Simulation summary

crystal & space group & system & method & remark & result \\
\hline
RuWN$_{2}$ & P3m1 & - & HISS+SOC & doubtful: it relaxed to a cell whose proportions differ from the given one's by over 8% & density of states within about 0.2 eV of the Fermi level 0.237 states/eV per atom; mean Fermi velocity 5.020 10⁵ m/s \\
Ti$_{2}$Ta$_{2}$GeSi & P4mm & - & LAK & - & density of states within about 0.2 eV of the Fermi level 0.548 states/eV per atom \\
Al$_{3}$Au$_{4}$ & I4/mmm & - & HISS & - & density of states within about 0.2 eV of the Fermi level 0.092 states/eV per atom \\
WNi & Pmma & - & vdW-DF2 & - & density of states within about 0.2 eV of the Fermi level 0.902 states/eV per atom; mean Fermi velocity 3.274 10⁵ m/s \\
AgPdO$_{2}$ & Pmmm & - & LDA & - & density of states within about 0.2 eV of the Fermi level 0.441 states/eV per atom; mean Fermi velocity 3.233 10⁵ m/s \\
Ti2GeN & R-3m & - & PBEsol & - & density of states within about 0.2 eV of the Fermi level 0.620 states/eV per atom; mean Fermi velocity 4.109 10⁵ m/s; shear modulus (Hill average) 54.20 GPa; Young's modulus (Hill average) 147.2 GPa; elastic constant C11 251.6 GPa; elastic constant C12 138.8 GPa \\
L12 Pt3Ag & Pm-3m & +0.8% biaxial strain in the (001) plane & PBEsol & doubtful & density of states within about 0.2 eV of the Fermi level 0.916 states/eV per atom \\
Ca3AuN & Pm-3m & -2.4% uniaxial strain along [001] & HSE06 & - & density of states within about 0.2 eV of the Fermi level 0.434 states/eV per atom; energy relative to the unstrained cell 4.040 meV/atom; uniaxial stress, positive in tension -2.525 GPa \\
NiAs-type titanium(II) sulfide & - & ε_[1$\bar{1}$00] = -3.6%, uniaxial & PBEsol & - & density of states within about 0.2 eV of the Fermi level 0.452 states/eV per atom; mean Fermi velocity 2.904 10⁵ m/s; energy relative to the unstrained cell 10.32 meV/atom; uniaxial stress, positive in tension -7.175 GPa \\
NiAs-type SnPt & - & +0.75% (0001) biaxial strain & LDA & - & density of states within about 0.2 eV of the Fermi level 0.383 states/eV per atom; mean Fermi velocity 9.484 10⁵ m/s \\
TiMoPtCu & Pmmm & - & r2SCAN & - & density of states within about 0.2 eV of the Fermi level 0.689 states/eV per atom; mean Fermi velocity 4.111 10⁵ m/s; Drude plasma energy (mean over directions) 5.510 eV; resistivity times mean free path, ρλ (mean over directions) 8.761 10⁻¹⁶ Ω m² \\
Zr2Fe2Al & Immm & -1.5% uniaxial strain along [100] & r2SCAN & - & density of states within about 0.2 eV of the Fermi level 0.655 states/eV per atom; energy relative to the unstrained cell 1.428 meV/atom; uniaxial stress, positive in tension -1.859 GPa \\
V2CoC & R3m & - & r2SCAN-L & - & density of states within about 0.2 eV of the Fermi level 0.866 states/eV per atom; mean Fermi velocity 1.946 10⁵ m/s; spin polarisation near the Fermi level -5.16 %; largest spin moment on one atom 0.993 μB \\
PtNi$_{3}$N & Pm$\bar{3}$m & - & r2SCAN+SOC & - & density of states within about 0.2 eV of the Fermi level 1.171 states/eV per atom \\
InZnScLu & I4/mmm & +3% (110) biaxial strain & r2SCAN & - & density of states within about 0.2 eV of the Fermi level 0.670 states/eV per atom; energy relative to the unstrained cell 10.37 meV/atom; mean in-plane stress, positive in tension 2.617 GPa \\
Ir$_{4}$Ti$_{3}$HfY$_{2}$ & C222 & - & PBEsol & - & density of states within about 0.2 eV of the Fermi level 0.967 states/eV per atom \\
TiTeH$_{2}$ & R$\bar{3}$m & lattice fixed to that of HfTeH$_{2}$ & optB88-vdW & - & density of states within about 0.2 eV of the Fermi level 0.188 states/eV per atom \\
Zn$_{2}$Cd$_{4}$Ca & I4/mmm & - & N12 & - & density of states within about 0.2 eV of the Fermi level 0.294 states/eV per atom \\
BaSm2O3 & P-3m1 & - & LDA & - & density of states within about 0.2 eV of the Fermi level 3.370 states/eV per atom; spin polarisation near the Fermi level 95.73 %; largest spin moment on one atom 5.520 μB \\
CuLaGe$_{3}$ & I4mm & - & HSE06 & - & density of states within about 0.2 eV of the Fermi level 0.275 states/eV per atom \\
Rh$_{4}$Pt$_{3}$Ir & R$\bar{3}$m & at p = 1.5 GPa & r2SCAN & - & density of states within about 0.2 eV of the Fermi level 1.452 states/eV per atom \\
BaSrPt2Ge6 & Amm2 & - & PBEsol+U+SOC & - & density of states within about 0.2 eV of the Fermi level 0.311 states/eV per atom \\
NbCo$_{2}$Si$_{2}$ & I4/mmm & lattice fixed to that of Co$_{2}$HfSi$_{2}$ & LDA (VWN) & - & density of states within about 0.2 eV of the Fermi level 0.694 states/eV per atom \\
In$_{2}$Rh & P4/mmm & - & WC & doubtful & density of states within about 0.2 eV of the Fermi level 0.501 states/eV per atom \\